C_Se + C_Se defect pair, side by side in one Se plane, in free-standing 1L 2H-WSe₂ / DFT-HSE06 / thermodynamically stable charge state with the Fermi level at mid-gap 0.00 e / maximum stable defect charge q_max 0.00 e / lowest thermodynamically stable charge state -1 e
CH₂ substituting for Te in freestanding monolayer 2H-MoTe₂ / dielectric-dependent range-separated hybrid r2SCAN / thermodynamically stable charge state with the Fermi level at mid-gap 0.00 e / maximum stable defect charge q_max 0.00 e / lowest thermodynamically stable charge state -1 e
W_Mo in free-standing monolayer 2H-MoS₂ under 2% biaxial compressive strain / DFT-HSE06 / thermodynamically stable charge state with the Fermi level at mid-gap 0.00 e / q of the only stable charge state 0.00 e
adsorbed K atom (K_ad) on free-standing monolayer 1T-HfSe₂ / rev-vdW-DF2 / thermodynamically stable charge state with the Fermi level at mid-gap 1 e
I adatom defect in free-standing monolayer MoSe₂ (2H phase) / dielectric-dependent range-separated hybrid r2SCAN / thermodynamically stable charge state with the Fermi level at mid-gap 0.00 e / maximum stable defect charge q_max 1 e / lowest thermodynamically stable charge state -1 e
an adatom of Si on free-standing monolayer MoSi2N4 / rev-vdW-DF2 / thermodynamically stable charge state with the Fermi level at mid-gap 0.00 e